Pb₃SeTe₂ (No. 2), neutral Te self-interstitial, 24-atom host supercell, chemical potentials taken from the elemental phases by PBEsol (remark: doubtful) → E_form 1.96 eV
ScRuIn (I4mm) by PBEsol → GH 67.22 GPa, VRH Young's modulus 171.7 GPa, c11 209.3 GPa, c12 101.6 GPa, c13 99.14 GPa, c33 153.2 GPa
CaPtCuGa2 (P4/nmm), (100) surface, 4.3 Å film by PBEsol (remark: doubtful: the cells may differ in a second way, such as a distortion that only some of them made, so their differences needn't come from the stated change) → DOS near EF (about ±0.2 eV) 0.565 states/eV per atom
copper niobate (100) surface (No. 2), 14.6 Å slab by HSE06 (remark: not the ground state) → theoretical band gap Eg 3.24 eV; vs measured: CuNb2O6 (phase not stated): band gap = 1.9 eV (powder, p-type, solution combustion synthesis, calcined at 600 C)
BaFeSi₃, (100) film, thickness ≈ 8 Å, indices referred to the ordered cell by r2SCAN → theoretical band gap Eg 0.00 eV
FeF3 (I41/amd), Zn substituting for Fe, 1 in 8 by LDA (remark: doubtful: the moment doesn't fit the electron count, so bands are partly filled on this k-mesh) → theoretical largest Eg near the Fermi energy 0.719 eV, theoretical highest occupied to lowest unoccupied eigenvalue gap 0.000 eV
Pb₇Se₆Te (No. 12) by MVS → electron effective mass 0.18 mₑ
hexagonal tungsten carbide, Mg incorporated on the W sublattice, 6.25% Mg doping by HSEsol → DOS near EF (about ±0.4 eV) 0.202 states/eV per atom
Cu₁₄ZnGe (No. 38), neutral vacancy on the Cu sublattice (site 3 of 7), periodic cell with 48 atoms by HSE06 → DOS near EF (about ±0.4 eV) 0.233 states/eV per atom
Hf₄ZnInN₂ (No. 187), neutral Zn on the In site, periodic cell with 32 atoms by HSE06 → DOS near EF (about ±0.4 eV) 0.265 states/eV per atom
Na4GeO4 (P-1), S substituting for O (site 2 of 4), 1 in 16 by r2SCAN → lattice parameter a 5.664 angstrom, cell parameter along the b axis 5.811 angstrom, unit cell dimension c 8.735 angstrom, average nearest-neighbor distance at the doped site 2.200 angstrom, ΔV_atom/V_atom 4.239 %
Ba₂GaBi₅ (No. 107), Sb incorporated on the Bi sublattice (12-fold site), 1 out of 20 by LDA (remark: doubtful: it includes the strain energy of another functional's geometry) → energy of substitution 0.05 eV
MgBeSi₂As₄ (No. 82) by r2SCAN-L → theoretical band gap Eg 1.44 eV
InGa₂Te₂Se (No. 8), sheet, thickness 1 layer by r2SCAN+D3(BJ) → theoretical direct band gap 1.698 eV
Y₃Ru₂Al₉ (No. 71), neutral vacancy on the Y sublattice (17-fold site), periodic cell with 42 atoms by HSE06 → DOS near EF (about ±0.4 eV) 0.370 states/eV per atom
NbW₃Co₈ (No. 115) by HSE06 → DOS near EF (about ±0.4 eV) 0.449 states/eV per atom, spin polarization P close to the Fermi level -24.28 %, largest on-site spin moment 2.245 μB, E_mix (ref. NbCo₂ and WCo₂, both Fd3̄m) -132.4 meV per atom
RbTlI₂ (112̄0) surface (No. 160), 14.7 Å slab by vdW-DF-cx → electron affinity χ 2.35 eV
In2GaAlO6 (P1), neutral O interstitial, 30-atom cell by PBE0@PBE → theoretical largest Eg near the Fermi energy 4.002 eV, theoretical highest occupied to lowest unoccupied eigenvalue gap 4.002 eV
In₆HgTe₄ (110) surface (No. 2), 4.0 Å slab by PBEsol → ionization potential 4.62 eV
La₄MnOS₆ (No. 186) by LDA+U (remark: not the ground state) → largest on-site spin moment 4.477 μB
CaAu₂Zn₂Ga₂ (No. 166), Al incorporated on the Zn sublattice, 1 out of 8 by LDA (remark: doubtful: it includes the strain energy of another functional's geometry) → energy of substitution -0.42 eV
Al₅S₈ (No. 216) by HSE06 → DOS near EF (about ±0.4 eV) 0.371 states/eV per atom
HfPtCuIn (110) surface (No. 216), 4.6 Å slab by HSEsol+SOC → DOS near EF (about ±0.2 eV) 0.526 states/eV per atom
MgV4S8 (F-43m) by LDA → net spin moment 0.37 μ_B/atom